1. Y3ScO6 (R-3): PBEsol volume 13.9 Å³/atom